Computed values

We ran rev-vdW-DF2//r2SCAN+rVV10 on the reaction Al(acac)* + F* + Sn(acac)2(g) → Al(acac)2* + SnF(acac)(g) at a top Al atom (originally bonded to 3 F and 3 O) on fluorinated (0001)-oriented alpha-phase Al2O3, fluorine areal density 10.2×10¹⁴ cm⁻² (1.37 nm² supercell with the surface rebuilt) (remark: not checked against measurements; crowded by its periodic images; the starting site has a lower form; the surface has many rebuilt forms, and lower ones may exist) and found that its reaction energy of the ligand's uptake is -0.70 eV.
When the reaction Hf* + TMEDA(g) → Hf(TMEDA)* (TMEDA = tetramethylethylenediamine) at a top Hf atom (originally bonded to 4 O and 3 Cl) on chlorine-terminated m-HfO2(-111) with a Cl surface density of 9.2 nm⁻² (1.31 nm² supercell) is calculated with RPBE//r2SCAN+rVV10 (remark: not checked against measurements; includes the strain of a crowded layer; may include a rearrangement of the surface), the reaction energy of the ligand's uptake is -2.91 eV.
When the reaction AlBr2* + F* + HBr(g) → AlBr3* + HF(g) at a top Al atom (originally bonded to 5 F) on amorphous-state AlF3 (1.39 nm² supercell) is calculated with ωB97M-V//r2SCAN+rVV10 (remark: not checked against measurements; a state may be metastable; one site of one small amorphous model), the reaction energy of the ligand's uptake is 1.11 eV.
We ran HSE06-D3(BJ)//r2SCAN+rVV10 on the reaction Zr(CH3)3* + F* + CH4(g) → Zr(CH3)4* + HF(g) at the added Zr atom (originally bonded to 6 F) on β-ZrF4(100) with one added ZrF4 unit (1.54 nm² cell) (remark: not checked against measurements) and found that its reaction energy of the ligand's uptake is 2.76 eV.